First-principles data

InGaZnO4 (amorphous), O atom (bonded to 1 In, 1 Ga and 1 Zn; 3.07 Å from the defect) at an O vacancy (charge +2; the missing O was bonded to 3 In and 1 Zn; nearest metals In at 2.2 Å, In at 2.4 Å, Zn at 2.5 Å, In at 2.5 Å and Zn at 3.1 Å) by LAK on r2SCAN geometries (remark: such values missed their lab check; a learned potential made the glass) → quadrupole coupling C_Q of ¹⁷O -5.34 MHz